At the revPBE level, pyrite-type SiP2 in No. 205 shows a formation enthalpy of -0.10 eV per atom.

According to PBE+D3, intermetallic Sc2Al in No. 194 has a formation enthalpy of -0.36 eV per atom.

According to revTPSS, alpha-FeP4 has a formation enthalpy of -0.38 eV per atom.

At the DFT-r2SCAN level, barium bismuth iron sulfide (Ba2BiFeS5) in No. 62 shows a formation enthalpy of -1.44 eV per atom.

At the PBE0 level, Bi2Fe4O9 in Pbam shows a formation enthalpy of -1.57 eV per atom.

At the PET-OMATPES (a learned potential that was trained on r2SCAN), at its own relaxed structure and not DFT's level, 1T-PtS2 in No. 164 shows a formation enthalpy of -0.44 eV per atom. In experiments on PtS2 (P-3m1), the formation enthalpy is -108.8 kJ/mol.

At the vdW-DF3-opt2 level, Sb2O5 in No. 15 shows a formation enthalpy of -1.36 eV per atom. As measured, Sb2O5 (C2/c) has a formation enthalpy of -971.9 kJ/mol (298 K).

At the DFT-HSE06 level, CsCl-type TlBr shows a formation enthalpy of -0.91 eV per atom. Experiment gives it a formation enthalpy of -173.2 kJ/mol (298.15 K).

According to r2SCAN+D4, cesium arsenide (Cs3As) in No. 185 has a formation enthalpy of -0.41 eV per atom.

At the r2SCAN+rVV10 level, rubidium iron molybdenum oxide (RbFeMo2O8) in No. 164 shows a formation enthalpy of -2.09 eV per atom.

At the HSE06+D3 level, LaB6 in Pm-3m shows a formation enthalpy of -0.64 eV per atom. In experiments on it, the formation enthalpy is -400 kJ/mol (cubic hexaboride).

According to r2SCAN+D3, cesium copper zirconium sulfide (CsCuZrS3) in No. 63 has a formation enthalpy of -1.51 eV per atom.

At the DFT-PBE level, ZrIr in Pm-3m shows a formation enthalpy of -0.79 eV per atom.

At the PBE+D3 level, L12 TaRh3 shows a formation enthalpy of -0.63 eV per atom.

At the B3LYP level, cesium mercury iodide (Cs2Hg3I8) in No. 8 (remark: it relaxed far from the starting structure) shows a formation enthalpy of -0.81 eV per atom.

According to DFT-HSE06, 2-MnP4 in No. 2 has a formation enthalpy of -0.15 eV per atom.

At the BLYP level, Li2In2GeS6 in Cc shows a formation enthalpy of -0.81 eV per atom.

At the DFT-r2SCAN level, Cs2TeI6 in Fm-3m shows a formation enthalpy of -0.95 eV per atom.

According to rev-vdW-DF2, delta-TiH2 in Fm-3m has a formation enthalpy of -0.52 eV per atom. When TiH2 (Fm-3m) is measured, the formation enthalpy is -144 kJ/mol (cubic, 298 K).

At the r2SCAN+rVV10, corrected for spin-orbit coupling level, tantalum chloride (TaCl4) in No. 12 shows a formation enthalpy of -1.63 eV per atom. As measured, it has a formation enthalpy of -705 kJ/mol (monoclinic, 298 K).

According to vdW-DF-cx, zinc-blende AlP in No. 216 has a formation enthalpy of -0.62 eV per atom. As measured, it has a formation enthalpy of -0.865 eV/atom (zinc blende, 298 K).

At the revPBE+D3 level, TlInP2Se6 in No. 2 (remark: D3 may have made this false) shows a formation enthalpy of -0.28 eV per atom.

According to B3LYP, K3Nb2AsSe11 in No. 9 (remark: it relaxed far from the starting structure) has a formation enthalpy of -0.85 eV per atom.

At the DFT-r2SCAN level, Cu2MnAl Heusler alloy shows a formation enthalpy of -0.23 eV per atom.